[HSE06 ΔSCF on r2SCAN+rVV10 geometries] hydroxylated monoclinic ZrO2 (-111) facet with 4.5 μ-OH groups per nm², surface Zr atom (bonded to 6 O, and to N of the adsorbate; 1.2 Å below the adsorbate-free surface's top heavy atom) beside the adsorbed product of the step O-Zr(NEtMe)3* + H2O → O-Zr(NEtMe)2(OH)* + HNEtMe (earlier: Zr(NEtMe)4 binds at O-H and loses NEtMe as HNEtMe), coverage 0.75 per nm² (remark: its lab check passed, but had no case like this; the product may have lower forms; less sure for a transition metal in a compound): E_B(Zr 3d5/2) − E_B(substrate Zr 3d5/2) = 0.21 eV